Calculated properties

crystal, space group, theory, result
eta carbide (Fe2C), -, r2SCAN, √⟨u_a²⟩ of Fe at 298 K 0.067 Å; √⟨u_b²⟩ of Fe at 298 K 0.066 Å; rms vibrational amplitude of iron in the c direction at 298 K 0.063 Å; √⟨u_a²⟩ of C at 298 K 0.072 Å; √⟨u_b²⟩ of C at 298 K 0.072 Å; rms vibrational amplitude of carbon in the c direction at 298 K 0.062 Å
NdRhSi3, I4mm, r2SCAN, Drude plasma energy 4.4 eV; RMS Fermi speed 0.63 ×10⁶ m/s; total DOS at the Fermi level (both spins) 0.32 per eV per atom; λ_ep 0.51; λ_tr 0.50; phonon energy ħω where cumulative λ_tr(ω) reaches λ_tr/2 17 meV